- NaInZrSe₃ [#11]: DFT (r2SCAN) average Na-site bond length (8 nearest neighbors) 3.275 Å